{"formula": "GaAs/Al0.1875Ga0.8125As0.625P0.375 heterostructure, coherently strained to (001)-oriented GaAs", "xc": "HSE06+SOC", "electron barrier from the first layer into the second [eV]": 0.297, "hole barrier from the first layer into the second [eV]": 0.219, "theoretical first layer's gap [eV]": 1.30, "theoretical second layer's gap [eV]": 1.82}
{"formula": "Al0.125Ga0.875N/In0.125Al0.3125Ga0.5625N heterostructure, coherently strained to (0001)-oriented GaN", "xc": "HSE06+SOC", "electron barrier from the first layer into the second [eV]": -0.141, "theoretical first layer's gap [eV]": 3.47, "theoretical second layer's gap [eV]": 3.24}